PBEsol+SOC run on Co1 Ir1 La1 (Imma), platinum-on-cobalt substitution (PtCo), 25% Pt doping finished: density of electronic states g(E) within roughly 0.4 eV on either side of the Fermi level = 0.998 states/eV per atom